First-principles data

At the r²SCAN+rVV10 level, the Tl₂SnAs₂S₆ (0001) surface [P-3] shows a surface energy of 0.20 J/m².
According to r2SCAN meta-GGA, Mg₈MnIn₇F₄₀ [C2] has a shear modulus of 39 GPa and a Young's modulus of 103 GPa.
According to r²SCAN+rVV10, Ba2Ga7Sn [P-4m2] has a formation energy of -0.50 eV per atom.
According to r2SCAN meta-GGA, the Ra₃Nb₄O₁₃ (100) surface [C2/c] has a semilocal electron affinity of 1.48 eV and a semilocal ionisation energy of 6.05 eV.
According to r2SCAN meta-GGA, BaPt₂Ga₃ [Cmcm] has a magnetic moment of 0.00 μB per atom.
At the r2SCAN meta-GGA level, X2-Sc2SiO5 [C2/c] shows an electronic permittivity by r2SCAN of 3.62.
According to r²SCAN+rVV10, the VZn₆ (311) surface [Fm-3m] has a surface energy of 1.46 J/m².
According to r2SCAN meta-GGA, Tm2Mg3Ru [P4/mmm] has a formation energy of -0.27 eV per atom.
According to r2SCAN meta-GGA, Mn₃Fe [P4/mmm] has a bulk modulus of 111 GPa.
According to r2SCAN meta-GGA, a H interstitial defect in Zr₃C₂N [P-3m1] (remark: in a cell of 18 atoms) has a binding energy of one added H atom of -1.13 eV and a volume that one added H atom takes up of 2.4 Å³.
At the r2SCAN meta-GGA level, Y3Co3Si7 [Amm2] shows a magnetic moment of 0.00 μB per atom.
According to r²SCAN+rVV10, Hg₃Cd₈CrTe₁₂ [P1] has a bulk modulus of 42 GPa.